Computed values

1. K3LaEr2S6 [C2/m]: r²SCAN+rVV10 conduction-band density-of-states effective mass 1.4 mₑ, N_C (300 K) 4.1e+19 cm⁻³, energy of the next conduction band above the lowest one 0.31 eV, effective hole mass 1.0 mₑ, m_h* (DOS) 1.8 mₑ, VB effective density of states at room temperature 6.3e+19 cm⁻³
2. C12H36Cl3CrO6S6 [R-3]: r²SCAN+rVV10 conduction-band density-of-states effective mass 17 mₑ, N_C (300 K) 1.7e+21 cm⁻³, spacing of the two lowest conduction bands in the spin channel of the CBM 0.00 eV, E_CBM(opposite spin) − E_CBM 0.26 eV, effective hole mass 34 mₑ, m_h* (DOS) 9.6 mₑ
3. AgBiTeSe [P63mc]: r²SCAN+rVV10 conduction-band density-of-states effective mass 0.52 mₑ, N_C (300 K) 9.5e+18 cm⁻³, energy of the next conduction band above the lowest one 0.00 eV, effective hole mass 1.7 mₑ, m_h* (DOS) 4.0 mₑ, VB effective density of states at room temperature 2e+20 cm⁻³
4. RbNa2AcCl6 [R3]: r²SCAN+rVV10 conduction-band density-of-states effective mass 0.46 mₑ, N_C (300 K) 7.9e+18 cm⁻³, energy of the next conduction band above the lowest one 0.59 eV, effective hole mass 12 mₑ, m_h* (DOS) 17 mₑ, VB effective density of states at room temperature 1.7e+21 cm⁻³
5. Ag2FeAlO4 [P-3m1]: r²SCAN+U conduction-band density-of-states effective mass 0.98 mₑ, N_C (300 K) 2.4e+19 cm⁻³, spacing of the two lowest conduction bands in the spin channel of the CBM 0.06 eV, effective hole mass 3.5 mₑ, m_h* (DOS) 8.1 mₑ, VB effective density of states at room temperature 5.8e+20 cm⁻³
6. SrPuO2(SeO3)2 [P-1]: r2SCAN meta-GGA conduction-band density-of-states effective mass 11 mₑ, N_C (300 K) 9.8e+20 cm⁻³, spacing of the two lowest conduction bands in the spin channel of the CBM 0.02 eV, E_CBM(opposite spin) − E_CBM 0.33 eV, effective hole mass 7.6 mₑ, m_h* (DOS) 6.3 mₑ
7. BaAl4Te7 [Pmn21]: r²SCAN+rVV10 conduction-band density-of-states effective mass 0.69 mₑ, N_C (300 K) 1.4e+19 cm⁻³, energy of the next conduction band above the lowest one 0.50 eV, effective hole mass 1.4 mₑ, m_h* (DOS) 3.3 mₑ, VB effective density of states at room temperature 1.5e+20 cm⁻³
8. RbCaVBr6 [P312]: r²SCAN+U+rVV10 conduction-band density-of-states effective mass 4.0 mₑ, N_C (300 K) 2e+20 cm⁻³, spacing of the two lowest conduction bands in the spin channel of the CBM 1.30 eV, E_CBM(opposite spin) − E_CBM 1.26 eV, effective hole mass 7.0 mₑ, m_h* (DOS) 6.7 mₑ
9. V4O3F9 [P1]: r²SCAN+U conduction-band density-of-states effective mass 5.6 mₑ, N_C (300 K) 3.3e+20 cm⁻³, spacing of the two lowest conduction bands in the spin channel of the CBM 0.33 eV, E_CBM(opposite spin) − E_CBM 0.43 eV, effective hole mass 7.3 mₑ, m_h* (DOS) 6.8 mₑ
10. ZnCoF5 [P-1]: r²SCAN+U conduction-band density-of-states effective mass 33 mₑ, N_C (300 K) 4.7e+21 cm⁻³, spacing of the two lowest conduction bands in the spin channel of the CBM 0.12 eV, effective hole mass 2.3 mₑ, m_h* (DOS) 3.5 mₑ, VB effective density of states at room temperature 1.6e+20 cm⁻³
11. Li4VBr6F [Cm]: r²SCAN+U+rVV10 conduction-band density-of-states effective mass 12 mₑ, N_C (300 K) 1e+21 cm⁻³, spacing of the two lowest conduction bands in the spin channel of the CBM 1.13 eV, effective hole mass 7.6 mₑ, m_h* (DOS) 5.8 mₑ, VB effective density of states at room temperature 3.5e+20 cm⁻³
12. Ba(XeF2)5(AsF6)2 [Fmmm]: r2SCAN meta-GGA conduction-band density-of-states effective mass 1.6 mₑ, N_C (300 K) 4.9e+19 cm⁻³, energy of the next conduction band above the lowest one 0.24 eV, effective hole mass 3.6 mₑ, m_h* (DOS) 4.7 mₑ, VB effective density of states at room temperature 2.6e+20 cm⁻³